{"compound": "germanium-selenium-sulfur glass (34 at.% Ge, 25 at.% Se and 41 at.% S)", "method": "r2SCAN+rVV10", "remark": "a learned potential made the glass", "Young's modulus of elasticity [GPa]": 15.7, "mean coordination": 2.66, "E_form [eV atom⁻¹]": -0.253}
{"compound": "Ta24Zr2.9Si2.3O70.7 glass", "method": "r2SCAN+rVV10", "remark": "a learned potential made the glass", "density [g/cm^3]": 6.864, "Young's modulus of elasticity [GPa]": 84.2, "average cation coordination number": 5.40, "bond length averaged over all bonds [angstrom]": 1.943, "E_form [eV atom⁻¹]": -3.07}
{"compound": "Ta21.7Zn5Ti4.7O68.6 glass", "method": "r2SCAN with HSE06's shift", "remark": "a learned potential made the glass", "computed optical gap E_opt from Tauc extrapolation [eV]": 4.36, "n(633 nm)": 2.145}
{"compound": "Al27.5La16.1O38.3N18 glass", "method": "r2SCAN meta-GGA", "remark": "a learned potential made the glass", "static relative permittivity ε_r": 16.3}
{"compound": "Sn10.5In10.1Zr9Ga6.5O63.9 glass", "method": "r2SCAN with HSE06's shift", "remark": "a learned potential made the glass", "computed optical gap E_opt from Tauc extrapolation [eV]": 3.27, "n(633 nm)": 2.061}
{"compound": "amorphous Sb19Ge12Te38Se31", "method": "r2SCAN with HSE06's shift", "remark": "a learned potential made the glass; this method failed a lab check: Tauc gap, between like materials", "computed optical gap E_opt from Tauc extrapolation [eV]": 0.958}
{"compound": "amorphous Zn38Al32B30 oxide", "method": "r2SCAN meta-GGA", "remark": "a learned potential made the glass", "static relative permittivity ε_r": 8.26}
{"compound": "Hf10.5In9.4Sn8.7Ga7.6O63.8 glass", "method": "r2SCAN with HSE06's shift", "remark": "a learned potential made the glass", "n(633 nm)": 2.034}